compound; symmetry; theory; total magnetic moment per atom [μB per atom]
thortveitite-type scandium pyrogermanate; C2/m; r2SCAN+rVV10; 0.00